Computed values

CdZn4S5 (space group P3m1) was studied in r2SCAN, where its theoretical density equals 4.29 g cm⁻³, its decomposition energy ΔEd (compound minus competing phases) equals 23 meV/atom and its cohesive energy per atom equals 3.08 eV atom⁻¹.